Computed values

crystal & space group & case & experimental value & theory & remark & result \\
\hline
Au3Ag2Cu7 & P-4m2 & - & - & DFT-LDA & doubtful: it includes the strain energy of another functional's geometry & E_form 0.00 eV atom⁻¹ \\
Li2Si & R-3m & Cd substituting for Li (11-fold site), 1 in 16 & - & DFT (PBEsol) & - & substitution energy 0.25 eV \\
indium(II) sulfide & - & Te on the S site (Te_S) in a sheet, 1-in-18 replacement & - & DFT (PBEsol) & doubtful & IP 6.34 eV \\
gallium monoarsenide & - & neutral As-on-Ga antisite (As_Ga), 32-atom supercell & undoped GaAs (cubic, F-43m): band gap 1.42 eV (direct) & PBE0@PBE & - & theoretical largest eigenvalue gap in the neighborhood of the Fermi level 1.093 eV; theoretical HOMO-LUMO gap 1.093 eV \\
tetragonal IrV (110) & - & t_film = 5.8 Å & - & r2SCAN meta-GGA & doubtful: it includes the strain energy of another functional's geometry & surface formation energy 3.22 J m-2 \\
trigonal NiTeSe & P3m1 & - & - & PET-OMat-S (machine-learned potential) & - & E_form -0.25 eV atom⁻¹ \\
orthorhombic ordered Si0.5Ge0.5 (100) & Iba2 & hydrogen-terminated film, 6.8 Å thick & - & DFT (PBEsol) & - & EA 3.71 eV \\
orthorhombic hafnium germanate & Cmmm & - & - & BLYP & - & harmonic average of the effective mass of holes over crystal directions 1.791 m₀ \\
SiO2 & - & (0001) film, about 7 Å thick, with Se for the outermost O & - & DFT (PBEsol) & - & EA 4.14 eV \\
simple cubic germanium (001) & - & t_film = 16.3 Å & - & DFT (PBE) & - & DOS near EF (about ±0.2 eV) 0.475 states/eV per atom \\
ordered GaP0.5Sb0.5 & - & film, in (11-20) orientation,, approximately 8 Å thick, with As on the outermost Sb sites & - & r2SCAN+D3(BJ) & - & IP 5.41 eV \\
purple gold (AuAl2) & - & (110) surface plane, t_film = 8.6 Å & - & DFT (PBE) & - & vacuum work function 4.69 eV \\